Simulation summary

| formula | case | functional | remark | result |
|---|---|---|---|---|
| uncharged 180° domain wall in an SnS-type monolayer of SnSe | at +4% strain along the armchair axis with the other axis held, started on a row with an upper metal, two walls per 10 cells | DFT-PBEsol | not checked against measurements; the walls overlap; the wall may be at a saddle, and functionals differ widely | DW energy EDW (negative if the striped state is preferred) 15.36 meV/Å; maximum polar displacement between domain walls normalized to the single-domain value 0.84 |
| uncharged 180° domain wall in an NbOI2-type monolayer of NbOCl2 | at +2% strain along the metal-oxygen chain axis with the other axis held, started within a pair of chains, two walls per 4 cells | DFT (LDA) | not checked against measurements; the wall may be at a saddle, and functionals differ widely | DW energy EDW (negative if the striped state is preferred) 0.96 meV/Å; wall width (from the steepest gradient between rows) 3.0 Å; maximum polar displacement between domain walls normalized to the single-domain value 1 |